DFT results

hydrogen-passivated silicon (110) surface, reaction BCl3(g) + H* → BCl2* + HCl(g) (exchange with a surface group; the two bonds swap partners) at a surface Si atom, 1.25 nm² simulation cell by r²SCAN+rVV10 (remark: not checked against measurements) → activation energy with respect to the adsorbed reactant 1.92 eV, transition-state energy relative to the separated reactants 1.65 eV, ΔE‡_rev (adsorbed products) 0.95 eV, effective energy barrier including the desorption step (largest climb from any state to any later state) 1.92 eV